First-principles data

* Pa2Co4GaP3 in P-4m2: r²SCAN size of the spin moment per protactinium atom with spin-orbit interaction included 0.14 μ_B
* Cs2UI6 in Fm-3m: r2SCAN+U size of the spin moment per uranium atom with spin-orbit interaction included 1.91 μ_B
* In2CrSnCl6 in P-1: r2SCAN+U+rVV10 size of the spin moment per chromium atom with spin-orbit interaction included 3.43 μ_B
* Rb3Li2AuF9 in P-3m1: r²SCAN size of the spin moment per gold atom with spin-orbit interaction included 0.40 μ_B
* Ce2Ac3UN6 in C2/m: r²SCAN size of the spin moment per cerium atom with spin-orbit interaction included 0.60 μ_B, size of the spin moment per uranium atom with spin-orbit interaction included 0.67 μ_B
* AcAlNpO6 in P312: r2SCAN+U size of the spin moment per neptunium atom with spin-orbit interaction included 0.98 μ_B, net spin moment with SOC 0.94 μB per formula unit
* Zr2TiSn in P4/mmm: r²SCAN size of the spin moment per titanium atom with spin-orbit interaction included 1.44 μ_B
* Rb2TlTiI6 in P-1: r2SCAN+U+rVV10 size of the spin moment per titanium atom with spin-orbit interaction included 0.96 μ_B
* RbMnICl6 in Cm: r2SCAN+U+rVV10 size of the spin moment per manganese atom with spin-orbit interaction included 3.23 μ_B, net spin moment with SOC 3.01 μB per formula unit
* Ti6MnSb2 in P-62m: r²SCAN size of the spin moment per manganese atom with spin-orbit interaction included 2.28 μ_B
* UCu2Ge2 in I4/mmm: r²SCAN size of the spin moment per uranium atom with spin-orbit interaction included 2.35 μ_B
* Ti2PtAl in P4/mmm: r²SCAN size of the spin moment per titanium atom with spin-orbit interaction included 0.65 μ_B
* LiTlPaSe3 in P21/m: r2SCAN+rVV10 size of the spin moment per protactinium atom with spin-orbit interaction included 0.86 μ_B
* Rb3Bi2PuTe6 in C2/m: r2SCAN+rVV10 size of the spin moment per plutonium atom with spin-orbit interaction included 4.79 μ_B
* Ti6FeTe2 in P-62m: r²SCAN size of the spin moment per iron atom with spin-orbit interaction included 1.60 μ_B, net spin moment with SOC 0.31 μB per formula unit
* Tl2InCrCl6 in R-3: r2SCAN+U+rVV10 size of the spin moment per chromium atom with spin-orbit interaction included 2.78 μ_B